rev-vdW-DF2 gives the band of the symmetric Si-C stretch of CH3 bonded to Si (mixed with the symmetric Si-O stretch of O bonded to two Si; rock of CH3 bonded to Si; one mode per cell) at the reacting site after the step O-H* + SiMe3(NMe2) → O-SiMe3* + HNMe2 on dimerized Si(100)-(2×1) slab with one Si–OH and one Si–H bond per dimer (all Si–OH on the same side of the row) (1.2 nm² cell) (remark: not checked against measurements; the product may have lower forms) an infrared intensity (per cell, field normal to the surface) of 1.3 km/mol. r²SCAN+rVV10 predicts that the band of the bend of OH bonded to Si (mixed with the Si-O stretch of OH bonded to Si; motion of the slab's own bonds; the 4th highest in wavenumber of 4 such; one mode per cell) at the reacting site before the step O-H* + Hf(NEtMe)4 → O-Hf(NEtMe)3* + HNEtMe on a-SiO2 (4.1 OH/nm²) (1.5 nm² cell) (remark: not checked against measurements; one small patch, and a learned potential made the glass; less sure, as it couples to atoms that were held) has an infrared intensity (per cell, field normal to the surface) of 14 km/mol.